Calculated properties

- P substituting for Cu at the coincidence interface of Al-terminated θ-CuAl2(001) with two sheets of graphene, one solute per 1.08 nm² of interface, 3:20 surface-cell match, rotation angle 15°, graphene under 3.5% and -0.4% in-plane strain: r2SCAN+rVV10 (remark: not checked against measurements; an idealized interface, with no sites tried inside the graphene) fracture-surface segregation energy of a substitutional solute relative to bulk CuAl2, solute on the CuAl2 side (negative if bound) -1.11 eV